Calculated properties

compound & symmetry & case & theory & remark & result \\
\hline
Zr$_2$WS$_2$Se$_4$ & No. 156 & - & r²SCAN+rVV10 & without LO-TO splitting & highest Γ-point phonon frequency 340 cm-1 \\
PdSe2Br2Cl4 & P-1 & - & r²SCAN+D3(BJ) & doubtful & b-axis length 6.594 Å \\
ScCdPd$_4$ & No. 216 & lattice fixed to that of ScCdNi$_4$ & HSE06 & - & calculated band-gap energy 0.00 eV \\
Ga$_2$Al$_4$P$_3$Bi$_3$ & No. 115 & - & PET-MAD-S 1.6+D3(BJ) (machine-learned potential) & - & V/N 25.4 Å³ per atom \\
Zr$_3$Se$_2$SH$_3$Cl$_3$ & No. 8 & - & MACE-MPA-0+D3(BJ) (machine-learned potential) & - & Voigt–Reuss–Hill shear modulus 22.54 GPa; isotropic Young's modulus in the Voigt–Reuss–Hill (VRH) scheme 58.32 GPa; largest normal-mode wavenumber at the simulation cell's Brillouin-zone center 1171 cm-1; mixing enthalpy with respect to R3m ZrSHCl and R3m ZrSeHCl -2.264 meV per atom; polycrystalline Poisson's ratio ν (Hill average) 0.294 \\
MgZn$_3$Se$_3$Te & No. 156 & - & PBEsol & - & electron effective mass m* 0.11 m_0 \\
Cd3SSe2 & P31m & - & HSE06 & - & V/N 27.8 Å³ per atom \\
Cu2CrS4 & I-42m & - & HSE06 & - & calculated smallest direct gap 1.439 eV \\
CN & No. 58 & -4.5% equibiaxial strain in (010) & optB88-vdW & - & lowest optical phonon frequency at Γ (imaginary shown as negative) 367.5 cm-1 \\
V$_4$MoC$_4$ & No. 87 & - & HSE06 & - & B$_0$ 262 GPa \\
Mg$_2$SSe & No. 122 & - & PBEsol & - & V/N 24.3 Å³ per atom \\
TlAgCs2Cl5F & I4mm & - & r²SCANh & - & calculated band-gap energy 1.17 eV \\